compound; symmetry; system; method; near-Fermi-level density of states (DOS, window half-width ≈ 0.2 eV) [states/eV per atom]
HfTe2; P-3m1, #164; free-standing 2D crystal, 2L; LDA; 0.283